Calculated properties

Task: estimate the r2SCAN result for the point defect Sb_Bi (site 2 of 2) in MgFeBi₂O₆ [R3, No. 146] (sublattice concentration 1/8).
Answer: density of states within about 0.4 eV of the Fermi level 0.095 states/eV per atom, spin polarisation near the Fermi level 94.64 %, net spin moment of the cell 18 μB and largest spin moment on one atom 3.962 μB

Task: estimate the MACE-MPA-0 (machine-learned potential) result for LaSc₂In₃ [P4/mmm, No. 123].
Answer: bulk modulus 58 GPa

Q: What does HSEsol give for the Co₃Pt₅ (110) surface [P4/mmm, No. 123] (film 7.6 angstroms in thickness) (remark: doubtful: the cells may be in different spin or electronic states, so their differences needn't come from the stated change)?
A: The net moment is 1.1 μB/atom.

Q: What does HSE06 give for La18Ir3Co2Ni [P-1] (remark: doubtful: it includes the strain energy of another functional's geometry)?
A: The energy of mixing from La6IrCo and La6IrNi in the R-3 structure is -0.975 meV/atom.